Within HSE06 on r2SCAN+rVV10 geometries, Sc/Cl co-doped Hf₀.₅Zr₀.₅O₂ (antipolar o-phase, Pbca, 6.25% Sc on cation sites, 3.12% Cl on anion sites) (unstressed, disorder represented by a single Hf₁₅Zr₁₅Sc₂O₆₂Cl₂ quasirandom cell) (remark: not checked against measurements) is found to have a calculated band-gap energy (counting any defect levels) of 5.49 eV.

Pdᵢ migration in hexagonal La₂O₃ (No. 164) (path: the lowest for long-range travel within one plane, charge 0) was studied in DFT-HSE06 (remark: not checked against measurements), where its diffusion barrier equals 0.11 eV.

Within DFT-r2SCAN, K interstitial at the perfect screw dislocation in Si (No. 227) (Burgers vector 1/2⟨110⟩, line along ⟨110⟩, core structure: glide set, reconstructed with a double period, one defect per 15.4 Å of line) is found to have a distance between K and its closest neighboring atom at the core, charge +1 of 3.00 Å, a Loewdin partial charge of the potassium atom at the dislocation core, for overall defect charge +1 of 0.84 e, a lowest-energy site to core center distance (q = +1) of 3.1 Å and an excess Voronoi volume of its most stable site in the clean dislocation core, for charge state +1 of 2.0 %.

gaseous Cr(C5H7O3)3 (C5H7O3 has SMILES COC(=O)C=C(C)[O-]) (from a hypothetical P1̄ polymorph, 2 formula units per primitive cell, isotypic with the Al analogue) was studied in r2SCAN on geometries relaxed in each spin, where its relative energy of the S = 1/2 state with respect to the S = 3/2 state equals 109 kJ mol⁻¹.

N₂H₄(a) → NH₂NH(a) + H(a) on the Ir(111) surface with a preadsorbed chlorine density of 7.8 atoms/nm² (surface cell area 1.03 nm²) was studied in RPBE//rev-vdW-DF2 (remark: the layer rearranges into a higher form than its reference, and a lower one may exist; the barrier may be too high, as the path starts above the reactants' lowest state; the search may have missed a lower arrangement of the layer), where its activation energy from the adsorbed reactant equals 1.76 eV.

An O atom (bonded to 2 In, 1 Ga and 1 Zn; 3.38 Å from the defect) at interstitial H (charge +1; as a hydroxyl; nearest metals Ga at 2.6 Å, Zn at 2.6 Å, In at 2.7 Å, In at 2.7 Å and In at 2.7 Å) in amorphous 2:3:1 indium-gallium-zinc oxide was studied in DFT-r2SCAN (remark: not checked against measurements; a learned potential made the glass; the structure isn't a minimum in HSE06; includes a lasting rearrangement of the glass; without the cell's charged background, about 0.2 eV higher per unit of positive charge; with the core hole its sign may differ), where its initial-state oxygen 1s core-electron binding energy minus its mean value in the film without defects equals -0.48 eV and its initial-state O 1s core-level binding energy shift relative to the same atom in the defect-free structure equals -0.38 eV.

Within DD-r2SCAN, the Mg_Ga-v_Ga associate in monoclinic Ga₂O₃ (on two Ga sites with 4 and 6 O neighbours (mean bond lengths 1.84 and 2.00 Å, respectively), total moment 1 μB at q = +1 and 2 μB at q = 0, metastable geometry at q = +1 and 0) (remark: the same atoms are lower as another defect; may be a broken-symmetry spin state; one charge is never the lowest (negative U); the pair isn't bound at some charges; the carrier's state changes on the way, so the curve is extrapolated; such barriers missed their lab check, and real ones can be far lower) is found to have an Eb (Marcus), electron capture, q = +1 of 1.05 eV.

Sn migration by the interstitial mechanism in Ta4N5 (I4/m) was studied in DFT-r2SCAN, where its tin Bader net charge in the minimum-energy state equals 2.16 e, its Sn magnetic moment in the lowest-energy configuration equals 0 μ_B, its ground-state relaxation volume equals 15.7 Å3 and its minimum Sn-N distance in the ground state equals 2.03 Å.

The Zr_Si-Hᵢ associate in low quartz (SiO₂) (total magnetization (μB): 1 for q = 0, 0 for q = -1, metastable minimum for q = 0) was studied in HSE06 + one-dimensional multiphonon theory (remark: one charge is never the lowest (negative U); one vibration describes it poorly; depends on where the coupling is taken; such values missed their lab check badly, and real capture can be far faster), where its direct MPE electron capture cross section at 300 K (initial charge 0) equals 1.7e-14 cm², its direct MPE electron capture cross section at 150 K (initial charge 0) equals 1.7e-14 cm², its direct MPE electron capture cross section at 450 K (initial charge 0) equals 2e-14 cm², its direct multiphonon electron capture coefficient at 300 K for the defect in charge state 0 equals 2.9e-07 cm³/s and its local Arrhenius activation energy of the electron-capture cross-section σn at about 300 K, trap charge 0 before capture equals 0.01 eV.

Within rev-vdW-DF2, CoCl on Co/Si-terminated CoSi(100) in the presence of preadsorbed iodine (5.1 × 10¹⁴ atoms/cm²) (surface cell area 1.17 nm²) (remark: this method missed its lab check on clean surfaces; the search may have missed a lower arrangement of the layer) is found to have a formation energy with Co(s), HCl(g) and H₂(g) as reference states of -0.40 eV and a coverage-induced change in adsorption energy from the clean surface (positive if weaker) of 0.44 eV.

a Ga DB (N_3 back-bonds) with added S, Si₃N₄ on polar GaN, near-interface (0.6 Å deep in GaN, interface 1, Ga-face (0001) GaN/Si₃N₄) was studied in HISS (remark: one site in one model; shallow levels aren't counted; a lower structure may be missing; the passivant also bonds to other atoms; its rebonding leaves an atom further out short of a bond), where its charge state with minimum formation energy at the GaN VBM equals 3 e and its most stable defect charge when the Fermi energy is at the bottom of the GaN conduction band equals -1 e.

SiCl₄(ads) → SiCl₃(ads) + Cl(ads) on Mo₃Si(110) (Si termination, O precoverage 16.3 nm⁻²) (surface cell area 1.35 nm²) was studied in harmonic transition-state theory on optB88-vdW//rev-vdW-DF2 (remark: the same calculation in rev-vdW-DF2 missed its lab check on clean surfaces' barriers; the surface itself rearranges; the layer rearranges into a lower form than its reference; the barrier may be too high, as the path starts above the reactants' lowest state; counts from the reactant's rearranged layer; the top may be too high, as its layer is in a higher form than the reactant's; the search may have missed a lower arrangement of the layer; may include a further rebuilding of the surface; the barrier may be too low, as DFT didn't follow the whole path; a lower path may have been missed; may be too fast, as any rise to the separated fragments isn't counted), where its log10(kf/s⁻¹) at 200 °C equals -3.3, its log10(kf/s⁻¹) at 300 °C equals -0.5 and its log10(kf/s⁻¹) at 400 °C equals 1.5.

Within DFT-r2SCAN, a Zn atom (bonded to 4 O; 3.58 Å from the defect) at an O vacancy holding one H (charge +1; as H on metal; the missing O was bonded to 2 In and 2 Zn; nearest metals Zn at 1.9 Å, In at 2.3 Å, Zn at 2.6 Å, In at 2.7 Å and Zn at 3.1 Å) in amorphous ternary oxide containing indium and zinc in a mole ratio of 1 to 2 (remark: not checked against measurements; a learned potential made the glass; without the cell's charged background, about 0.2 eV higher per unit of positive charge; with the core hole its sign may differ) is found to have an initial-state zinc 1s core-electron binding energy minus its mean value in the film without defects of 0.09 eV and an initial-state Zn 1s core-level binding energy shift relative to the same atom in the defect-free structure of 0.11 eV.

an excess fluorine atom in a-TiN (averaged over supercells, no ZPE correction) was studied in PBEsol on rescaled r2SCAN geometries (remark: not checked against measurements; the glass itself settled at a site, which makes this unsure; a most stable site has a host atom moved to another place, and a lower one may have been missed; a cell of the glass isn't fully settled; a learned potential made the glass), where its lowest site solution energy per atom referenced to gaseous F₂ equals -4.64 eV.

Within harmonic transition-state theory on RPBE//rev-vdW-DF2, the decomposition of adsorbed Mo(N(CH₃)₂)4 into Mo(CH₃NCH₂)(N(CH₃)₂)3* plus H* on molybdenum ((321) facet) preloaded with 10.8 NH per square nanometre (surface cell area 1.67 nm²) (remark: may be too fast, as any rise to the separated fragments isn't counted) is found to have a log10 of the probability of reaction per impinging gas molecule at 300 °C, provided the layer does not block it of -20.8.

MgZnO₂ (Pmc2₁) with 3.12% Nb on the Mg site, 6.6×10²⁰ Nb atoms/cm³ (atomically ordered alloy, neutral dopants on a regular lattice, r2SCAN cell of the dopant-free crystal, SOC off) was studied in DFT-r2SCAN (remark: not checked against measurements), where its Fermi energy EF above the conduction-band minimum (CBM) equals 0.745 eV.

Within DD-RSH-CAM, Au on Sb's site in orthorhombic Sb2Se3 (Pnma) (on the 4c site with 6 Se neighbours at a mean 2.95 Å) (remark: a charge may not be stable) is found to have an E_ZPL (electron capture, initial charge -1) of 0.74 eV.

A Ga atom (with a share of the trapped electrons; neighbours O at 1.88, 1.90 and 1.91 Å; nearest metal Zn at 2.42 Å; 4.68 Å from the defect) at interstitial H (charge -1; as a hydroxyl; nearest metals Ga at 2.5 Å, Zn at 2.6 Å, Zn at 2.7 Å, Zn at 2.8 Å and Ga at 2.8 Å) in amorphous ternary oxide containing gallium and zinc in a mole ratio of 1 to 2 was studied in DFT-r2SCAN (remark: a learned potential made the glass; metals trap two of the electrons, and in HSE06 such forms are almost never as stable as charge +1), where its defect-induced increase in the s-electron population of the atom's sphere equals 0.07.

Within PBEsol ΔSCF on r2SCAN+rVV10 geometries, a surface Hf atom (bonded to 6 O, and to N of the adsorbate; 3.1 Å below the adsorbate-free surface's top heavy atom) beside the adsorbed product of the step O-H* + O-Hf(C5H5)(NMe2)2* → (O)2Hf(C5H5)(NMe2)* + HNMe2 (earlier: HfCp(NMe2)3 binds at O-H and loses NMe2 as HNMe2) on amorphous HfO₂ with 6.7 OH groups/nm² (coverage = 0.84/nm2) (remark: its lab check passed, but had no case like this; one small patch, and a learned potential made the glass; the product may have lower forms; less sure for a transition metal in a compound) is found to have a Hf 4f7/2 chemical shift referenced to the substrate's own Hf 4f7/2 line of 0.40 eV.

gaseous Co(NH2)Cp was studied in ωB97X-D3(BJ), where its total dipole moment equals 0.69 D.

The C_Si-Cl_C associate in 4H-SiC (at the hexagonal C site and the quasi-cubic Si site, total magnetic moment 1 μB (charge +2) and 0 μB (charge +1), metastable state of charge +2) was studied in DFT-HSE06 (remark: such values missed their lab check), where its 0 K emission peak width (FWHM) for capture of a CBM electron by the +2 charge state equals 0.34 eV and its 0 K emission peak width (FWHM) for capture of a VBM hole by the +1 charge state equals 0.56 eV.

trivalent Si center back-bonded to two Si atoms and one O atom near the Si(001)/HfSiO₄ interface (0.7 Å into the Si from interface 1, the upper (001) face of Si against HfSiO4, total charge 0, reaction: Si-H + H′2 → Si-H′ + HH′) was studied in HISS (remark: one path at one site in one model; the products have a lower arrangement; the same calculation in HSE06 missed its lab check), where its activation energy for the reverse reaction, Ea,r equals 2.09 eV and its reaction energy, ΔE equals 0.15 eV.

Within PBE0-D3(BJ)//ωB97X-D3(BJ), gaseous CuCl (name: copper monochloride) is found to have an adiabatic electron affinity (AEA) of 1.39 eV.

Pd randomly substituted for Ta in Ta (No. 229) (defect-to-lattice-site ratio 3.0:100) was studied in DFT-PBEsol, where its volumetric mass density equals 17.0 g cm⁻³ and its (V − V_perfect)/V_perfect at equal number of lattice sites (uncertainty ≥ 0.5 pp) equals -0.5 %.

the reaction Ti(CH3CH(CH3)O)4* → Ti(CH3CH(CH3)O)3(CH3C(CH3)O)* + H* on Si-terminated C54-TiSi2(111) precovered with 7.7 Cl per nm² (surface cell area 1.82 nm²) was studied in RPBE//rev-vdW-DF2 (remark: the surface itself rearranges; an adsorbed state may be short-lived; the layer rearranges into a higher form than its reference, and a lower one may exist; may include a further rebuilding of the surface; the reactant is unbound in this method, so this means little), where its activation energy from the adsorbed reactant equals 3.01 eV.

Within r2SCAN on r2SCAN+rVV10 geometries, one He atom in Si₅₂N₅₆H₁₆ model of Si-rich a-SiN:H with 13% hydrogen content (energetically preferred site in one glass model, centered 2.15 Å from the nearest atom of the unperturbed network, closest approach He–H at 2.19 Å) (remark: not checked against measurements; the glass is a bond-switching model) is found to have a solution energy E_sol (gas-phase reference, negative = bound) of 0.05 eV.

Within r2SCAN + harmonic transition-state theory, Sᵢ migration in RuO₂ (No. 136) (direction of maximum diffusivity, only weakly anisotropic, in 1 bar S₂, extrapolated from the dilute limit ignoring compound formation) (remark: not checked against measurements; run without spin, though r2SCAN would give the crystal moments; a lower path may have been missed) is found to have a log10 permeability in atoms/(m·s) at 100 °C of -44.6, a log10 permeability in atoms/(m·s) at 400 °C of -17.2 and a log10 permeability in atoms/(m·s) at 800 °C of -4.3.

An ordered monolayer of the thiol C6H6S (R-SH → RS* + ½ H2, R = phenyl) on clean RuAl(110) surface (3.99 molecules/nm², 2 per cell) was studied in BEEF-vdW on rev-vdW-DF2 geometries (remark: this kind of calculation missed its lab check; r2SCAN+rVV10's magnetism here may be an artefact; such changes were mostly too negative; a ring has leant over, and binds through its carbons), where its Φ_coated − Φ_uncoated equals -1.51 eV.

A Zn atom (bonded to 4 O at 1.88 to 2.17 Å) in amorphous 1:2:1 indium-gallium-zinc oxide (defect-free, melt-quenched sample 7) was studied in HSE06 on r2SCAN geometries (remark: such values missed their lab check; a learned potential made the glass), where its ⁶⁷Zn quadrupole coupling constant (C_Q) equals -38.4 MHz.

bismuth-doped GaSb (F-43m) with a dopant concentration of 5.5×10²⁰ atoms/cm³ (3.12% of the antimony replaced) (periodically repeated neutral impurity, at the pure host's r2SCAN+rVV10 lattice constants, SOC not included) was studied in LAK on r2SCAN geometries (remark: not checked against measurements), where its undoped-host L-valley offset EL − Ec equals 0.126 eV, its doping-induced shift of the L valley relative to the conduction band edge equals 0.022 eV, its Δ-valley energy at 0.81 Γ–X relative to the CBM (undoped) equals 0.455 eV and its doped-minus-undoped energy of the conduction valley at fraction 0.81 along Γ–X, each referenced to its own band edge equals 0.041 eV.

Ca-Ti co-doped wurtzite GaN with 8.33% Ca and 8.33% Ti on the cation sites ((0001) film, in-plane biaxial strain +2%, a single quasi-random Ga₄₀Ca₄Ti₄N₄₈ configuration, best (lowest) unconstrained path found for reversing P in 48 f.u.) was studied in r2SCAN+rVV10 (remark: not checked against measurements), where its ferroelectric switching barrier equals 84.0 meV per formula unit.

Within LAK on r2SCAN geometries, an In atom (bonded to 5 O; 3.92 Å from the defect) at an O vacancy holding two H (charge +2; as one H on metal and a hydroxyl; the missing O was bonded to 4 In; nearest metals In at 1.9 Å, In at 2.4 Å, In at 2.5 Å, In at 2.9 Å and Zn at 3.5 Å) in amorphous In-Zn oxide (In:Zn = 2:1) (remark: such values missed their lab check, which had only other elements; a learned potential made the glass) is found to have a ¹¹⁵In quadrupolar coupling constant C_Q of 344 MHz.